Simulation summary

At the DFT-PBEsol level, Sc at the Ti position (ScTi) in Cu3Au-type Pt3Ti (substituted fraction x = 1/8) (remark: doubtful) shows a substitution energy E_sub of -1.16 eV.
At the MS1 level, Ba at the Sr position (BaSr) in orthorhombic O3SnSr (space group Imma) (substituted fraction x = 1/6) (remark: doubtful: it includes the strain energy of another functional's geometry) shows a substitution energy E_sub of 0.15 eV.
According to r2SCAN+rVV10, Pb substituting for Sn in Sc5Ga2Sn (space group Fmmm) (1 in 4) has a substitution energy E_sub of 0.40 eV.
At the hybrid DFT (HSE06) level, Y at the Mo position (YMo) in A15 Mo3Sn (space group Pm-3n) (substituted fraction x = 1/24) shows a substitution energy E_sub of 0.60 eV.
According to DFT (r2SCAN), Zn at the Ga position (ZnGa) in tetragonal GaPt4Sn (space group P4/mmm) (substituted fraction x = 1/4) has a substitution energy E_sub of 0.92 eV.
At the MACE-MPA-0 (machine-learned potential) level, P at the S position (P(S)) (4-fold site) in monoclinic Ba2Cu3S6V (space group C2/c) (substituted fraction x = 1/12) shows a substitution energy E_sub of 0.93 eV.
At the hybrid DFT (HSE06) level, Ti at the In position (TiIn) in orthorhombic Al2GaInP4 (space group Amm2) (substituted fraction x = 1/4) (remark: doubtful: it includes the strain energy of another functional's geometry) shows a substitution energy E_sub of -0.38 eV.
At the SevenNet-l3i5 (machine-learned potential) level, Ge at the Nb position (GeNb) in monoclinic LaNbO4 (substituted fraction x = 1/4) (remark: doubtful) shows a substitution energy E_sub of 4.86 eV.
At the hybrid DFT (HSE06) level, Au at the Hg position (AuHg) in monoclinic Cu2GeHgSe2Te2 (space group C2) (substituted fraction x = 1/4) shows a substitution energy E_sub of 0.92 eV.
According to vdW-DF-cx, Pb at the Ti position (PbTi) in hexagonal AsNTi2 (space group P63/mmc) (substituted fraction x = 1/16) (remark: doubtful: it includes the strain energy of another functional's geometry) has a substitution energy E_sub of 6.88 eV.
At the PET-OMat-S (machine-learned potential) level, Au at the Pd position (AuPd) (site 3 of 3) in tetragonal Pd5Ti4Zn (space group P4/mmm) (substituted fraction x = 1/20) shows a substitution energy E_sub of 0.47 eV.
According to DFT (LDA), S at the Se position (SSe) in trigonal Ag3RbSe2 (space group P-3m1) (substituted fraction x = 1/12) (remark: doubtful: it includes the strain energy of another functional's geometry) has a substitution energy E_sub of -0.28 eV.
According to DFT (LDA), Bi substituting for Ir (site 2 of 2) in FeIr3 (space group P4/mmm) (1 in 24) (remark: doubtful: it includes the strain energy of another functional's geometry) has a substitution energy E_sub of 2.41 eV.
At the rVV10 level, I at the Te position (ITe) in monoclinic AlCuSTe (space group Cc) (substituted fraction x = 1/10) (remark: doubtful: it includes the strain energy of another functional's geometry) shows a substitution energy E_sub of 1.24 eV.
At the r2SCAN+rVV10 level, Zn substituting for Tl in BaTl2S2 (space group R-3m) (1 in 14) shows a substitution energy E_sub of 0.96 eV.
At the MACE-MPA-0 (machine-learned potential) level, Co at the Cu position (CoCu) in orthorhombic AuCuZn2 (space group Pmmn) (substituted fraction x = 1/8) shows a substitution energy E_sub of 0.46 eV.